CdN6 in C2, at 15 GPa; r²SCAN (remark: doubtful: two programs disagree under PBEsol); distance from cadmium to the closest atom in its first coordination shell: 2.173 Å; largest Cd–ligand distance in the first coordination shell: 2.598 Å
Sr2CdO3 in Imm2, +2.4% biaxial strain in the (001) plane, other dimensions held; PBEsol (remark: doubtful: the cells may differ in a second way, such as a distortion that only some of them made, so their differences needn't come from the stated change); distance from cadmium to the closest atom in its first coordination shell: 2.388 Å; largest Cd–ligand distance in the first coordination shell: 2.713 Å